Simulation summary

Q: What does PBE0 give for aragonite-type barium carbonate?
A: The ΔEf is -2.4 eV/atom.
As measured, it has a formation enthalpy of -1216.3 kJ/mol (witherite, 298 K).